Calculated properties

Calculations on cubic BaSrCuAg [F-43m] with PET-OMat-S (machine-learned potential) yield a polycrystalline longitudinal elastic wave velocity v_l of 2.765 km s⁻¹, a polycrystalline transverse sound velocity of 1.416 km s⁻¹ and a Debye characteristic temperature from elastic data of 150.0 K.

Calculations on MgPd2Ga [Cmcm] with r2SCAN meta-GGA yield a volume per atom of 15.0 Å³ per atom.

With r2SCAN meta-GGA, we obtain for Pt3GeSi2 [C222] (remark: doubtful) a softest optical mode frequency at q = 0 (negative if unstable) of 61.22 cm-1.

With HSE06 hybrid DFT, we obtain for NaTlS [P4/nmm] (on the lattice of AgTlS) a calculated lowest direct bandgap of 2.214 eV.

Calculations on YRh3Sn2 [P6mm] with PET-OMat-S (machine-learned potential) yield an enthalpy of formation of -0.65 eV/atom.

With r²SCAN+D3(BJ), we obtain for monoclinic AsBi3P2 [Cm] a conduction-band effective mass of 0.20 m_e.

With PBEsol+DMFT, we obtain for ScCdNi4 [F-43m] (-2% uniaxial strain along [001]) a calculated band gap of 0.00 eV.

Calculations on tetragonal Sc3Ga [I4/mmm] with DFT (PBEsol) yield a ρλ figure of merit for c-axis transport of 12.24 10⁻¹⁶ Ω m².